DFT results

When the reaction [C2H2N3]* + HfCl4 → Cl* + [C2H2N3]HfCl3* at a full inhibitor layer of 1,2,4-triazole (bound by triazole + OH* → C2H2N3* + H2O; 4.2 per nm²) on a-HfO2 slab with 6.7 surface OH per nm² (1.19 nm² surface unit cell, gas-phase pressure of 10 Pa) is calculated with transition-state theory on optB88-vdW//r2SCAN+rVV10 (remark: not checked against measurements; from a constrained structure, not a true saddle; one patch of a glass that a learned potential made; the product can fall back, so it assumes a further step that takes 1 s; with estimated vibrations), the log10 of the net rate per site in s⁻¹ at 150 °C, ignoring competing reactions is 0.0, the log10 of the net rate per site in s⁻¹ at 250 °C, ignoring competing reactions is -0.3 and the log10 of the net rate per site in s⁻¹ at 350 °C, ignoring competing reactions is -2.3.